Calculated properties

compound	case	method	remark	quadrupole coupling C_Q of ¹⁷O [MHz]
non-crystalline In–Ga–Zn oxide with [In]:[Ga]:[Zn] = 3:2:1	O atom (bonded to 2 In and 2 Zn; 3.90 Å from the defect) at interstitial H (charge +1; as a hydroxyl; nearest metals Zn at 2.4 Å, Ga at 2.5 Å, Zn at 2.5 Å, In at 2.9 Å and In at 3.1 Å)	HSE06 on r2SCAN geometries	such values missed their lab check; a learned potential made the glass	2.60